{"formula": "CaIr2O6", "sg": "P-31m", "xc": "r2SCAN", "formation energy per atom [eV atom⁻¹]": -1.40}
{"formula": "Ca2BN2Cl", "sg": "Pnma", "xc": "r2SCAN", "formation energy per atom [eV atom⁻¹]": -1.76}
{"formula": "LaCrO4(OH)", "sg": "P21/c", "xc": "r2SCAN", "formation energy per atom [eV atom⁻¹]": -2.41}
{"formula": "Y2TeS2", "sg": "Immm", "xc": "r2SCAN+rVV10", "formation energy per atom [eV atom⁻¹]": -2.17}
{"formula": "chromium antimony trisulfide (CrSbS3)", "sg": "Pnma", "xc": "r2SCAN+rVV10", "formation energy per atom [eV atom⁻¹]": -0.71}
{"formula": "NaScS2", "sg": "R-3m", "xc": "r2SCAN", "formation energy per atom [eV atom⁻¹]": -2.02}
{"formula": "Ba2GaSbO6", "sg": "Fm-3m", "xc": "r2SCAN", "formation energy per atom [eV atom⁻¹]": -2.42}
{"formula": "Sr2V3O8(OH)", "sg": "P21/m", "xc": "r2SCAN+U", "formation energy per atom [eV atom⁻¹]": -2.72}
{"formula": "EuRu2As2", "sg": "I4/mmm", "xc": "r2SCAN", "formation energy per atom [eV atom⁻¹]": -0.79}
{"formula": "SrMg2P2", "sg": "P-3m1", "xc": "r2SCAN", "formation energy per atom [eV atom⁻¹]": -1.16}
{"formula": "BaC4O4", "sg": "I4/mcm", "xc": "r2SCAN", "formation energy per atom [eV atom⁻¹]": -1.27}
{"formula": "Ba2CdB6O12", "sg": "R-3", "xc": "r2SCAN", "formation energy per atom [eV atom⁻¹]": -2.70}
{"formula": "Mg4Rh7As6", "sg": "Im-3m", "xc": "r2SCAN", "formation energy per atom [eV atom⁻¹]": -0.70}
{"formula": "BaAg2SnSe3S", "sg": "P1", "xc": "r2SCAN+rVV10", "formation energy per atom [eV atom⁻¹]": -0.88}
{"formula": "FeVSe4", "sg": "Cm", "xc": "r2SCAN+rVV10", "formation energy per atom [eV atom⁻¹]": -0.55}
{"formula": "catamarcaite (Cu6GeWS8)", "xc": "r2SCAN", "formation energy per atom [eV atom⁻¹]": -0.48}
{"formula": "copper sulfate (CuSO4)", "sg": "Pnma", "xc": "r2SCAN", "formation energy per atom [eV atom⁻¹]": -1.22, "measured": "formation enthalpy = -184.36 kcal/mol (chalcocyanite)"}
{"formula": "Sr2CeIrO6", "sg": "P21/c", "xc": "r2SCAN", "formation energy per atom [eV atom⁻¹]": -2.64}
{"formula": "Ni2GaSbO6", "sg": "R3", "xc": "r2SCAN+U", "formation energy per atom [eV atom⁻¹]": -1.62}
{"formula": "Zr2Al3C4", "sg": "P63/mmc", "xc": "r2SCAN", "formation energy per atom [eV atom⁻¹]": -0.61}
{"formula": "Bi4SiSe7", "sg": "P-3m1", "xc": "r2SCAN+rVV10", "formation energy per atom [eV atom⁻¹]": -0.33}
{"formula": "HfSiSe", "sg": "P4/nmm", "xc": "r2SCAN", "formation energy per atom [eV atom⁻¹]": -1.10}
{"formula": "Cu2ZnSnSe2S2", "sg": "Fmm2", "xc": "r2SCAN", "formation energy per atom [eV atom⁻¹]": -0.52}
{"formula": "zirconium diselenide (ZrSe2)", "sg": "R-3m", "xc": "r2SCAN+rVV10", "formation energy per atom [eV atom⁻¹]": -1.56}
{"formula": "Ag3Ge5P6", "sg": "I-43m", "xc": "r2SCAN", "formation energy per atom [eV atom⁻¹]": -0.05}
{"formula": "CaNi2Fe(PO4)3", "sg": "Imma", "xc": "r2SCAN+U", "formation energy per atom [eV atom⁻¹]": -2.36}
{"formula": "gadolinium sesquichloride (Gd2Cl3)", "sg": "C2/m", "xc": "r2SCAN+rVV10", "formation energy per atom [eV atom⁻¹]": -2.19}
{"formula": "Bi4TeS5", "sg": "C2/m", "xc": "r2SCAN+rVV10", "formation energy per atom [eV atom⁻¹]": -0.29}
{"formula": "AuBrF6", "sg": "P21", "xc": "r2SCAN+rVV10", "formation energy per atom [eV atom⁻¹]": -1.07}
{"formula": "Li16Nb2ON8", "sg": "R-3", "xc": "r2SCAN", "formation energy per atom [eV atom⁻¹]": -1.02}
{"formula": "Sr2Zn3As2O2", "sg": "I4/mmm", "xc": "r2SCAN", "formation energy per atom [eV atom⁻¹]": -1.49}
{"formula": "CuAuSe4", "sg": "P21/m", "xc": "r2SCAN", "formation energy per atom [eV atom⁻¹]": -0.12}